When SnPbSi4C2Ge4 (Cm) is calculated with r2SCAN+SOC (remark: doubtful: it includes the strain energy of another functional's geometry), the energy of mixing from SnSi2CGe2 and PbSi2CGe2 in the P3m1 structure is -1.955 meV/atom.